{"compound": "Ga2Ni3Eu", "space_group": "P6/mmm, no. 191", "method": "PBE+U", "largest on-site spin moment [Bohr magnetons]": 6.740}
{"compound": "Pd3Li", "space_group": "Pm-3m, no. 221", "system": "same cell size and shape as LiAu3", "method": "WC", "average DOS within approximately ±0.2 eV of the Fermi level [states/eV per atom]": 1.043, "⟨vF⟩ [10⁵ m/s]": 2.998}
{"compound": "ZnCdMgO3", "space_group": "P3m1, no. 156", "system": "(11-20) biaxial strain, ε = +1%", "method": "GGA-PBEsol", "remark": "doubtful", "average electronic part of the relative permittivity": 5.143, "orientationally averaged refractive index in the long-wavelength limit": 2.268}
{"compound": "ordered Ba0.5Sr0.5TiO3", "space_group": "Fm-3m, no. 225", "method": "GGA-PBEsol", "cell volume per atom [Å^3/atom]": 12.2}
{"compound": "Ti", "space_group": "P6/mmm", "method": "GGA-PBEsol", "⟨vF⟩ [10⁵ m/s]": 2.334}
{"compound": "AlGaBN3", "space_group": "P3m1, no. 156", "system": "at a pressure of 2.5 GPa", "method": "GGA-PBEsol", "harmonic mean of the directional hole effective masses [m₀]": 0.571}
{"compound": "ordered Hf0.25Zr0.75O2", "space_group": "Pmm2, no. 25", "system": "shear strain of +2.25% between the [100] and [010] directions", "method": "GGA-PBE", "electron effective mass m* [m₀]": 0.84}
{"compound": "Al2NbTi", "space_group": "P3m1, no. 156", "method": "PET-MAD-S 1.6 (machine-learned potential)", "cell volume per atom [Å^3/atom]": 16.9}
{"compound": "monoclinic hafnium dioxide", "method": "GGA-PBEsol", "remark": "doubtful: it includes the strain energy of another functional's geometry", "formation energy per atom [eV atom⁻¹]": -3.66, "measured": "formation enthalpy -1144.7 kJ/mol (monoclinic, 298 K)"}
{"compound": "Co2VTiSi2", "space_group": "Pmn21, no. 31", "system": "(001) biaxial strain, ε = -1.5%", "method": "PET-MAD-S 1.6 (machine-learned potential)", "cell volume per atom [Å^3/atom]": 12.0}
{"compound": "Al2In2BAs5", "space_group": "Cm, no. 8", "system": "(001) biaxial strain, ε = -3%", "method": "GGA-PBE", "computed minimum direct band gap [eV]": 0.433}
{"compound": "ordered In0.4Ga0.2Al0.4Sb", "space_group": "Cm, no. 8", "method": "optB88-vdW", "remark": "doubtful: the gap is so narrow that the bands may be inverted", "harmonic mean of the directional hole effective masses [m₀]": 0.045}
{"compound": "ordered Mg0.5Cd0.5S0.5Se0.5", "space_group": "Pmm2, no. 25", "system": "(001) biaxial strain, ε = -3%", "method": "LDA (VWN)", "computed minimum direct band gap [eV]": 1.415}
{"compound": "ordered IrPtGe0.5Si0.5", "space_group": "P3m1, no. 156", "method": "GGA-PBE", "density [g/cm³]": 15.48, "⟨dNN⟩ [angstrom]": 2.474, "unit-cell parameter a [angstrom]": 4.027, "unit cell dimension c [angstrom]": 6.685, "average Pt-site bond length (first coordination sphere) [angstrom]": 2.871}
{"compound": "NiCoCu2", "space_group": "I-4m2, no. 119", "method": "GGA-PBEsol", "formation energy per atom [eV atom⁻¹]": 0.12}
{"compound": "cubic indium monophosphide", "space_group": "F-43m, no. 216", "system": "(001) biaxial strain, ε = -1.2%", "method": "GGA-PBEsol", "electron effective mass m* [m₀]": 0.05, "measured": "unstrained InP (F-43m): electron mass 0.077 m_e (conductivity)"}